First-principles data

compound & space group & case & functional & remark & result & observed \\
\hline
Ga3AlAs4 & Amm2 & - & MACE-MPA-0 (machine-learned potential) & - & ΔH$_{f}$ -0.39 eV/atom & - \\
FePt4Ni4 & I4/mmm & neutral Ni vacancy, 27-atom cell, from the pure elements & GGA-PBEsol & - & defect formation enthalpy ΔH$_{f}$ 1.71 eV & - \\
(11$\bar{2}$0) MgO surface & P6$_{3}$mc & 4.9 Å film & HSE06 hybrid DFT & - & computed direct band gap 4.143 eV & bulk MgO (Fm-3m): band gap 7.83 eV \\
(1 0 0) CsGaSe$_{2}$ surface & C2/c & 10.5 Å film & HSE06 hybrid DFT & - & valence band maximum below the vacuum level 5.37 eV & - \\
(1 0 0) LaSiZr surface & P4/nmm & 8.5 Å film & r2SCAN meta-GGA & - & E$_{surf}$ 1.23 J/m2 & - \\
Ni3AgAl4 & P4/mmm & - & GGA-PBEsol & - & DOS near E$_{F}$ (about ±0.4 eV) 0.353 states/eV per atom & - \\
(0 0 1) CuRbTe$_{3}$ surface & C2/c & 15.4 Å film & optB88-vdW & doubtful: it includes the strain energy of another functional's geometry & E$_{surf}$ 0.34 J/m2 & - \\
Bi$_{2}$Ge$_{3}$O$_{9}$ & P6$_{3}$/m & bromine on the oxygen site (next to 1 Ge), 1 in 18 & HSE06 hybrid DFT & - & computed max. energy gap near E$_{F}$ 2.131 eV; computed energy separation between the highest filled and lowest empty states 1.726 eV; total magnetic moment per cell 1 μB; max. atomic spin moment m$_{s}$ 0.153 μB & - \\
(1 0 0) CdPb$_{2}$S$_{3}$ surface & Immm & 6.0 Å film & GGA-PBEsol & - & E$_{surf}$ 0.72 J/m2 & - \\
chalcopyrite-type Sb$_{2}$SnZn & - & - & r2SCAN meta-GGA & - & ΔH$_{f}$ -0.11 eV/atom & - \\
Ba$_{7}$S$_{14}$Tl$_{13}$Zn & R3 & - & r²SCAN+rVV10 & - & computed max. energy gap near E$_{F}$ 0.789 eV; computed energy separation between the highest filled and lowest empty states 0.463 eV & - \\
(0 0 1) CsF$_{2}$ surface & I4/mmm & 7.1 Å film & r2SCAN meta-GGA & - & work function Φ 7.27 eV & - \\
(1 0 0) AlAs$_{3}$In$_{2}$ surface & C2 & 6.3 Å film & HSE12 & - & CBM depth below vacuum 4.46 eV & - \\
AgAl$_{2}$Au$_{2}$Sr & - & slab cut parallel to the (11$\bar{2}$0) plane, about 9 Å thick, with Li for the outermost Ag & mBEEF & - & work function Φ 4.01 eV & - \\
Br$_{4}$F$_{2}$SnTl$_{2}$ & C2/m & - & r²SCAN+rVV10 & - & volume 27.1 Å³ per atom & - \\
(1 1 0) Se$_{4}$Ti$_{5}$ surface & I4/m & 13.6 Å film & r²SCAN+SOC & - & work function Φ 3.58 eV & - \\